DFT results

polar Pca2₁ phase of ZrO2 with 6.25 cat.% Nd and compensating vacancies on 1.56% of O sites, Zr30Nd2O63 SQS supercell, one configuration, matched to the polar phase's (111) plane at -2% biaxial strain, own lowest-energy orientation
functional: LDA
remark: not checked against measurements
energy relative to the polar Pca21 film: 0.2 meV per formula unit

polar Pca2₁ phase of ZrO2 with 12.5 cat.% Ga and compensating vacancies on 3.12% of O sites, Zr28Ga4O62 SQS supercell, one configuration, matched to the polar phase's (111) plane at 0% biaxial strain, own lowest-energy orientation
functional: PBEsol
remark: not checked against measurements; the polar phase is strongly distorted; the best-oriented polar phase is strongly distorted
energy relative to the polar Pca21 film: -1.7 meV per formula unit